Within the study of a defect in DD-RSH-CAM (with r2SCAN's lattice and size correction), a silver interstitial defect in tetragonal rutile tin dioxide is found to have a min(E_T − E_V, E_C − E_T) for the deepest defect level in DD-RSH-CAM of 1.99 eV.
Within the study of a defect in DD-RSH-CAM (with r2SCAN+rVV10's lattice and size correction), a bromine vacancy in Li2ZrBr6 (space group P-31m) is found to have a min(E_T − E_V, E_C − E_T) for the deepest defect level in DD-RSH-CAM of 1.24 eV and an anion vacancy donor level below the conduction band minimum (DD-RSH-CAM) of 1.24 eV.